[r2SCAN meta-GGA] tetragonal ZrSnTe in P4/nmm, No. 129: lowest optical phonon at the zone centre (negative if imaginary) = 78.34 cm⁻¹
[DFT (PBEsol)] rhombohedral In7As6Sb in R3m, No. 160: theoretical band gap = 0.00 eV